## orthorhombic barium zirconium fluoride Ba₃ZrF₁₀ (space group Cmcm)
r2SCAN results
bulk over shear modulus: 2.41
longitudinal sound speed: 4.41 km/s
transverse sound speed: 2.28 km/s
mean sound speed: 2.55 km/s
Debye temperature: 302 K
minimum lattice thermal conductivity: 0.79 W/(m K)

## hexagonal rubidium tin arsenide RbSnAs (space group P6₃mc)
r²SCAN+rVV10 results
mean electron mass: 0.13 m_e

## orthorhombic Ti₂IBr₂Cl (space group Pmn2₁)
r²SCAN+U+rVV10 results
electron mass within layers: 3.6 m_e
electron density of states mass: 4.5 m_e
effective density of conduction states at 300 K: 2.4e+20 per cm³
distance to the next conduction band of its spin: 0.04 eV
hole mass: 9.2 m_e
hole mass within layers: 6.1 m_e

## hexagonal La-Au-Al compound LaAu₃Al (space group P6₃/mmc)
r2SCAN results
states at the Fermi level per eV per atom of its element (La 5d): 1.59
states at the Fermi level per eV per atom of its element (La 4f): 0.14
states at the Fermi level per eV per atom of its element (Au 5d): 0.12
states at the Fermi level per eV per atom of its element (Al 3p): 0.71

## rhombohedral silver bismuth tin sulfide Ag₃Bi₃SnS₈ (space group R-3m)
r2SCAN results
mean electron mass: 0.64 m_e

## hexagonal Ca-Cu-Al compound Ca₂Cu₃Al (space group P6₃/mmc)
r2SCAN results
field gradient Vzz (Ca): 0.85 ×10²¹ V/m²
field gradient's asymmetry (Ca): 0.00
quadrupole coupling size (Ca): 0.843 MHz
highest NQR line (Ca): 0.181 MHz
field gradient Vzz (Cu): -2.11 ×10²¹ V/m²
field gradient's asymmetry (Cu): 0.82

## orthorhombic Hf-Ti-Nb compound HfTiNb₆ (space group Cmmm)
r2SCAN results
elastic constant (C11): 203 GPa
elastic constant (C12): 121 GPa
elastic constant (C13): 131 GPa
elastic constant (C22): 192 GPa
elastic constant (C23): 137 GPa
elastic constant (C33): 197 GPa

## orthorhombic magnesium iron phosphide MgFeP (space group Pnma)
r2SCAN results
elastic constant (C44): 81.6 GPa
elastic constant (C55): 62.5 GPa
elastic constant (C66): 59.9 GPa

## triclinic strontium zirconium vanadium oxide Sr₂ZrVO₆ (space group P-1)
r²SCAN+U results
mean Bader charge (Sr): 1.62 e
mean Bader charge (Zr): 2.60 e
mean Bader charge (V): 2.24 e
mean Bader charge (O): -1.35 e

## monoclinic Cu-Zn-Ga compound Cu₆ZnGa₂ (space group C2/m)
r2SCAN results
unscreened plasma energy of free electrons: 8.38 eV
least unscreened plasma energy over polarisations: 7.54 eV
lowest plasmon: 14.79 eV
plasmonic quality −ε1/ε2 at 633 nm: 1.1
sunlight absorbed by an opaque piece: 22 %
daylight through a 10 nm film: 32 %

## trigonal Eu₂(CN₂)F₂ (space group P-3m1)
r2SCAN results
field gradient Vzz (Eu): 7.55 ×10²¹ V/m²
field gradient's asymmetry (Eu): 0.00
quadrupole coupling size (Eu): 165 MHz
highest NQR line (Eu): 49.5 MHz
field gradient Vzz (C): -4.06 ×10²¹ V/m²
field gradient's asymmetry (C): 0.00

## rhombohedral europium manganese oxide Eu₃MnO₆ (space group R-3)
r²SCAN+U results
net moment: 1.90 μB/atom

## monoclinic NH₄CaBr₃ (space group P2₁)
HSE06 results
calculated least direct gap: 5.66 eV
calculated band gap with spin-orbit coupling: 5.52 eV
calculated least direct gap with spin-orbit coupling: 5.52 eV

## monoclinic cesium holmium plutonium sulfide Cs₂Ho₂PuS₆ (space group C2/m)
r²SCAN+rVV10 results
remark: 4f levels left out
energy above hull: 6 meV/atom
density: 5.09 g/cm³
net moment without 4f moments: 0.00 μB per formula unit

## SrRhAl9 (space group P63/mmc)
r2SCAN results
energy of formation: -0.38 eV/atom

## monoclinic scandium zirconium molybdenum carbide ScZrMo₂C₃ (space group Cm)
r2SCAN results
permittivity at 633 nm (ε1): 5.1
permittivity at 633 nm (ε2): 21